Calculated properties

Crystal & Symmetry & Method & Result \\
\hline
monoclinic CeCa$_2$Tl$_3$Se$_6$ & C2/m, no. 12 & r2SCAN+rVV10 & Fermi-level DOS projected onto Tl 6s orbitals (per eV per Tl atom) 0.47; Fermi-level DOS projected onto Tl 6p orbitals (per eV per Tl atom) 0.016; Fermi-level DOS projected onto Ca 3d orbitals (per eV per Ca atom) 0.13; Fermi-level DOS projected onto Ce 5d orbitals (per eV per Ce atom) 0.17; Fermi-level DOS projected onto Ce 4f orbitals (per eV per Ce atom) 1.04; Fermi-level DOS projected onto Se 4p orbitals (per eV per Se atom) 0.54 \\
Nowotny phase Nb$_5$Si$_3$N & - & DFT-r2SCAN & unscreened Drude ħω_p 3.44 eV; minimum principal-axis bare plasma energy ħω_p,min 3.05 eV; energy of the lowest plasmon mode 20.46 eV; plasmonic FOM (−Re ε/Im ε) at 633 nm 0.07; solar absorptance of an opaque sample 41 %; light transmittance τ$_v$ of a 10 nm layer 24 % \\
tetragonal SnCo$_2$Zr$_2$ & P4/mbm, no. 127 & DFT-r2SCAN & formation enthalpy -0.40 eV per atom \\
monoclinic Li$_3$TeI & P2$_1$/m, no. 11 & r2SCAN with spin–orbit coupling & valence-band spin splitting 0.00 meV; α (VB spin splitting) 0.00 eV Å; energy separation of the spin-split conduction bands 0.00 meV; CB spin-splitting coefficient α 0.00 eV Å \\